La2AlGe (C2) by PET-MAD-S 1.6 (machine-learned potential) → highest phonon frequency at q = 0 for the cell used in the calculation 232.8 cm-1